Simulation summary

* Sm4O4Se3 (#38): r2SCAN rms displacement along one axis at 0 K (Sm) 0.032 Å, rms displacement along one axis at 0 K (O) 0.054 Å, rms displacement along one axis at 0 K (Se) 0.044 Å
* Ba2SrUO6 (P21/c): r2SCAN rms displacement along one axis at 0 K (Ba) 0.039 Å, rms displacement along one axis at 0 K (Sr) 0.038 Å, rms displacement along one axis at 0 K (U) 0.026 Å, rms displacement along one axis at 0 K (O) 0.066 Å
* Np2Se5 (P42/nmc): r2SCAN rms displacement along one axis at 0 K (Np) 0.033 Å, rms displacement along one axis at 0 K (Se) 0.043 Å
* Tl2CO3 (#12): r2SCAN+rVV10 rms displacement along one axis at 0 K (Tl) 0.044 Å, rms displacement along one axis at 0 K (C) 0.060 Å, rms displacement along one axis at 0 K (O) 0.075 Å
* Ba4NaSb3O12 (#229): r2SCAN rms displacement along one axis at 0 K (Na) 0.055 Å, rms displacement along one axis at 0 K (Ba) 0.036 Å, rms displacement along one axis at 0 K (Sb) 0.029 Å, rms displacement along one axis at 0 K (O) 0.061 Å
* Sr3Fe2O5Br2 (I4/mmm): r2SCAN+U+rVV10 rms displacement along one axis at 0 K (Sr) 0.042 Å, rms displacement along one axis at 0 K (Fe) 0.038 Å, rms displacement along one axis at 0 K (O) 0.061 Å, rms displacement along one axis at 0 K (Br) 0.046 Å
* FeCa2N2 (#12): r2SCAN rms displacement along one axis at 0 K (Ca) 0.047 Å, rms displacement along one axis at 0 K (Fe) 0.041 Å, rms displacement along one axis at 0 K (N) 0.058 Å
* ZnCaOS (#186): r2SCAN rms displacement along one axis at 0 K (Ca) 0.051 Å, rms displacement along one axis at 0 K (Zn) 0.046 Å, rms displacement along one axis at 0 K (O) 0.058 Å, rms displacement along one axis at 0 K (S) 0.051 Å
* ReO2Cl3 (#58): r2SCAN+rVV10 rms displacement along one axis at 0 K (Re) 0.038 Å, rms displacement along one axis at 0 K (O) 0.070 Å, rms displacement along one axis at 0 K (Cl) 0.061 Å
* Ba(SCN)Cl·H2O (#62): r2SCAN+rVV10 rms displacement along one axis at 0 K (Ba) 0.042 Å, rms displacement along one axis at 0 K (C) 0.068 Å, rms displacement along one axis at 0 K (O) 0.086 Å, rms displacement along one axis at 0 K (N) 0.077 Å, rms displacement along one axis at 0 K (H) 0.167 Å, rms displacement along one axis at 0 K (S) 0.066 Å
* MnGa (R-3m): r2SCAN rms displacement along one axis at 0 K (Mn) 0.043 Å, rms displacement along one axis at 0 K (Ga) 0.046 Å
* SbBO3 (P21/c): r2SCAN+rVV10 rms displacement along one axis at 0 K (Sb) 0.037 Å, rms displacement along one axis at 0 K (B) 0.056 Å, rms displacement along one axis at 0 K (O) 0.064 Å